DFT results

r2SCAN with HSE06 band edges predicts that O on F's site in Ba3NF3 (P21/m) (site 2e at 0.01 0.25 0.11, in equilibrium with the phases into which the crystal would decompose) (remark: further charges may be stable) has a defect formation energy with E<sub>F</sub> halfway between the VBM and CBM of 0.54 eV.
r2SCAN with HSE06 band edges gives Pm on Ca's site in Sr2CaWO6 (P21/c) (in the growth that favours it most) (remark: further charges may be stable) a defect formation energy with E<sub>F</sub> halfway between the VBM and CBM of -1.18 eV.
r2SCAN with HSE06 band edges predicts that Mg<sub>Ga</sub> in Ag<sub>2</sub>GaInO<sub>4</sub> (P-3m1) (in equilibrium with the host's decomposition products) has a defect formation energy with E<sub>F</sub> halfway between the VBM and CBM of 0.30 eV.
r2SCAN with HSE06 band edges gives Ti<sub>i</sub> in alpha-bismuth tetratitanate (at the allowed chemical potentials that minimize its formation energy) (remark: further charges may be stable) a defect formation energy with E<sub>F</sub> halfway between the VBM and CBM of -0.16 eV.
r2SCAN with HSE06 band edges predicts that Nb<sub>Ga</sub> in Ba<sub>2</sub>GaNbO<sub>6</sub> (Fm-3m) (at the allowed chemical potentials that minimize its formation energy) (remark: further charges may be stable) has a defect formation energy with E<sub>F</sub> halfway between the VBM and CBM of -1.77 eV.
r2SCAN+rVV10 with HSE06 band edges predicts that H vacancy in BaSn2O2(OH)2 (P21/m) (site 2e at 0.7 0.25 0.78, in equilibrium with the phases into which the crystal would decompose) (remark: further charges may be stable) has a defect formation energy with E<sub>F</sub> halfway between the VBM and CBM of 1.10 eV.
r2SCAN with HSE06 band edges predicts that Nb<sub>Mo</sub> in MoO<sub>6</sub>Sr<sub>2</sub>Zn (I4/m) (at the allowed chemical potentials that minimize its formation energy) has a defect formation energy with E<sub>F</sub> halfway between the VBM and CBM of 0.36 eV.
r2SCAN with HSE06 band edges gives Al<sub>Ti</sub> in Ba<sub>4</sub>O<sub>10</sub>Ti<sub>3</sub> (Fmm2) (8c site at fractional coordinates (0, 0.14, 0.49), growth optimized for forming this defect) a defect formation energy with E<sub>F</sub> halfway between the VBM and CBM of 0.51 eV.